Simulation summary

crystal; case; method; remark; average cation Bader charge in cation layer 7 (counted from the positive polar surface) [e]; average cation Bader charge in cation layer 8 (counted from the positive polar surface) [e]
free-standing (011) slab of polar orthorhombic (Pca21) Hf₀.₅Zr₀.₅O₂ with 8 cation layers; polarized along c, alternating planes of hafnium and zirconium, ion pairs added at 1 per 37 Å², F⁻ on the positive face and H⁺ on the negative face; r2SCAN+rVV10; not checked against measurements; 2.68; 2.62
free-standing (101) slab of polar orthorhombic (Pca21) ZrO₂ with 8 cation layers; [001] polar axis, 1×2 in-plane cell, 1 OH⁻ per 74 Å² cell bound to the positive side, each balanced by one H⁺ bound to the negative side; r2SCAN+rVV10; not checked against measurements; 2.67; 2.61